crystal & case & method & p-orbital spin population in the atom's PAW sphere [electrons] \\
\hline
wurtzite gallium nitride & interstitial nitrogen neighboring a germanium dopant on a gallium site, charge +1, spin 1/2, about C1 symmetry, nucleus: N with 4 Ga at 1.93 to 1.96 Å, 2.82 Å from the atom with the most spin & HSE & 0.025 \\